Mg diffusion along the Σ9 (221)[1-10] symmetric tilt grain boundary in fcc Cu by DFT-r2SCAN (remark: this method missed its lab check) → activation enthalpy of diffusion in the [11̄0] direction, including any defect formation enthalpy 0.86 eV, activation enthalpy of diffusion in the [114̄] direction, including any defect formation enthalpy 1.35 eV
adsorbed cyclo-C(O)CCHCH₂CHCCH₂CH₂ on the (111) surface of platinum by rev-vdW-DF2 (remark: this method missed its lab check) → energy of formation from H₂O(g), CH₄(g) and H₂(g) 7.61 eV
metathesis reaction GeCl₄ + In(CH₃)₃ → GeCl₃CH₃ + In(CH₃)₂Cl in the gas phase by ωB97X-D3(BJ) → reaction entropy change ΔS at 298 K and a pressure of 1 bar 3.2 J/(mol K), ZPE correction to ΔH_rxn 5.8 kJ mol⁻¹
α-gallium nitride, P–Mn defect pair (P_N–Mn_Ga), charge +2, spin 1, about C3v symmetry, nucleus: Ga with 3 N at 1.92 Å and 1 P at 2.27 Å, 3.7 Å from the atom with the most spin, mean of 3 alike by PBEsol on HSE06 geometries (remark: the isotropic part lacks core polarization) → gallium-69 contact hyperfine constant 9.97 MHz, dipolar hyperfine coupling T(⁶⁹Ga) (A∥ = A_iso + 2T) 3.43 MHz
gaseous W(OMe), name: methoxotungsten by binary-encounter-Bethe (BEB) theory on G0W0 levels//ωB97X-D3(BJ) (remark: not checked against measurements; a ground state's spin is unsure) → total electron impact ionisation cross-section at 50 eV 11.8 Å², total electron impact ionisation cross-section at 70 eV 12.0 Å², total electron impact ionisation cross-section at 100 eV 11.4 Å², total electron impact ionisation cross-section at 200 eV 8.92 Å², total electron impact ionisation cross-section at 500 eV 5.20 Å², total electron impact ionisation cross-section at 1000 eV 3.15 Å²
α-cristobalite SiO₂(101) with single silanols (one OH per surface Si) at 4.9 per nm², reaction O-Sb(NMe2)2* + H2S → O-Sb(NMe2)(SH)* + HNMe2 (co-reactant's ligand exchange; following O-H* + Sb(NMe2)3 → O-Sb(NMe2)2* + HNMe2; the grafted Sb is bonded to one O of the surface), lateral cell area of 1.63 nm² by RPBE//r2SCAN+rVV10 (remark: r2SCAN+rVV10 missed its lab check on barriers) → activation barrier from the adsorbed state 0.38 eV, ETS relative to separated reactants 0.30 eV, activation energy of the reverse reaction starting from the adsorbed products 0.63 eV, overall reaction barrier, maximum energy rise from any state to a subsequent state, including product desorption 0.38 eV
6-atom In nanocluster on β-Si₃N₄(101̄0) whose surface holds 4.5 NH₂ and 4.5 NH per nm², lowest-lying isomer found, unreacted with the support by HSE06+D3(BJ)//r2SCAN+rVV10 (remark: the same calculation in r2SCAN+rVV10 missed its lab check) → energy gain per atom on clustering of isolated adatoms (positive if clustering is favourable) 0.79 eV, energy released per atom on forming the adsorbed cluster from free gas-phase atoms (positive if exothermic) 1.85 eV, dissociation energy into adsorbed 4-atom and 2-atom clusters 1.09 eV
initially bare GaAs(110), after adsorbing 17.7 H per nm², reaction H(g) → H(surface), 1.35 nm² cell by RPBE//r2SCAN+rVV10 (remark: r2SCAN+rVV10 missed its lab check on metals; a rebuilt layer, which a real surface needn't reach) → integral reaction energy at this coverage, averaged from zero coverage -2.08 eV
a-In–Ga–Zn–O with cation ratio In:Ga:Zn = 1:3:2, H atom (of a hydroxyl; nearest O at 0.975 and 2.15 Å; its O has Ga at 1.87 Å (which has 4 O), In at 2.20 Å (5 O)) at interstitial H (charge +1; as a hydroxyl; nearest metals Ga at 2.4 Å, In at 2.6 Å, Ga at 2.7 Å, Zn at 2.9 Å and Ga at 3.2 Å) by HSE06 on r2SCAN geometries (remark: such values missed their lab check, which had only other elements; a learned potential made the glass) → ²H quadrupolar coupling constant (C_Q) 0.266 MHz, EFG asymmetry parameter η 0.06
H interstitial near the interface between Al₂O₃ and In-terminated InAs(001), 1.0 Å into the InAs from interface 2, the lower cation-terminated (001) face of InAs against Al2O3, bonded to 1 O at charge +1, bonded to 1 In at charge -1, Fermi level at the VBM of InAs, against H2 molecules by DFT-r2SCAN (remark: one site in one model; not converged with the cell's size; not checked against measurements) → formation energy for a defect charge of +1 -1.04 eV
clean TiN(100), surface Ti atom (bonded to H and 5 N; 0.1 Å above the adsorbate-free surface's top heavy atom) beside the adsorbed product of the step N2H4 → NHNH2* + H* (N2H4 dissociates at a bond to H), surface coverage 0.86 nm⁻² by r2SCAN ΔSCF on r2SCAN+rVV10 geometries (remark: its lab check passed, but had no case like this; the program warned about the relaxation's electronic state; the product may have lower forms) → Ti 2p3/2 core-level shift with respect to the substrate line 0.30 eV, Ti 2p3/2 core-level shift excluding final-state screening, relative to the same line of the substrate 0.24 eV, Ti 2p3/2 XPS shift due to final-state effects, measured from the substrate's own peak 0.06 eV
Cl_O defect in amorphous InGaZnO₄, O site originally coordinated by Ga (1.86 Å), Zn (1.97 Å) and In (2.21 Å), EF at the CBM, referenced to ½Cl₂ and ½O₂ by DFT-HSE06 (remark: a learned potential made the glass; not checked against measurements; one site in one model; includes a lasting rearrangement of the glass) → energy of formation for charge state +1 1.98 eV